First-principles data

crystal; system; method; remark; ¹⁷O quadrupolar coupling constant C_Q [MHz]
amorphous InGaZnO4 of low density (4.75 g/cm³); "O atom (bonded to 1 In and 2 Ga; 3.37 Å from the defect) at interstitial H (charge +1; as a hydroxyl; nearest metals Ga at 2.5 Å, Ga at 2.5 Å, Zn at 2.6 Å, In at 2.9 Å and In at 3.2 Å)"; LAK on r2SCAN geometries; "such values missed their lab check; a learned potential made the glass; the structure isn't a minimum in HSE06"; 4.72